DFT results

| formula | system | method | remark | A$_{iso}$(⁶⁷Zn) [MHz] | principal ⁶⁷Zn hyperfine coupling constant of smallest magnitude [MHz] | ⁶⁷Zn hyperfine tensor eigenvalue of second-largest magnitude [MHz] | principal ⁶⁷Zn hyperfine coupling constant of largest magnitude [MHz] |
|---|---|---|---|---|---|---|---|
| amorphous InGaZnO4 (cooled at 3 K/ps) | Zn atom (neighbours O at 1.94, 1.98 and 2.02 Å; nearest metal Ga at 2.84 Å; 2.06 Å from the defect) at an O vacancy holding one H (charge 0; as H on metal; the missing O was bonded to 1 In, 1 Ga and 2 Zn; nearest metals Ga at 1.8 Å, Zn at 2.1 Å, In at 2.4 Å, Zn at 2.5 Å and Ga at 3.5 Å) | DFT (r2SCAN) | not checked against measurements; a learned potential made the glass; it may ionize in a larger cell; the isotropic part lacks core polarization; this form is never the stable one in HSE06 | 213 | 203 | 205 | 232 |
| amorphous gallium zinc oxide with an atomic Ga:Zn ratio of 1:5 | Zn atom (neighbours O at 1.94, 1.94 and 2.00 Å; nearest metal Ga at 2.96 Å; 1.93 Å from the defect) at an O vacancy (charge +1; the missing O was bonded to 1 Ga and 2 Zn; nearest metals Ga at 1.8 Å, Zn at 1.9 Å, Zn at 2.6 Å, Zn at 2.8 Å and Zn at 2.9 Å) | HSE06 on r²SCAN geometries | not checked against measurements; a learned potential made the glass; the isotropic part lacks core polarization; this form is never the stable one in HSE06 | 79.3 | 71.2 | 73.9 | 92.8 |